L10 NiFe in P4/mmm, +1.5% uniaxial strain along [110] by LDA (VWN) => density of states within about 0.2 eV of the Fermi level 0.700 states/eV per atom, mean Fermi velocity 4.222 10⁵ m/s, spin polarisation near the Fermi level -23.88 %, largest spin moment on one atom 2.493 μB [experimental value: unstrained Fe0.5Ni0.5 (alloy, Fm-3m): ordered moment = 2.6 μB (for Fe, neutron diffraction and magnetometry)]
VWZn in P3m1, -1% biaxial strain in the (11-20) plane by PBEsol => density of states within about 0.2 eV of the Fermi level 0.714 states/eV per atom, mean Fermi velocity 3.163 10⁵ m/s, energy relative to the unstrained cell 3.640 meV/atom, mean in-plane stress, positive in tension -4.267 GPa
MgHf3C in Pm-3m by LDA => density of states within about 0.2 eV of the Fermi level 0.453 states/eV per atom
Rh6PtCu in C2/m, no. 12 by LDA => density of states within about 0.2 eV of the Fermi level 1.277 states/eV per atom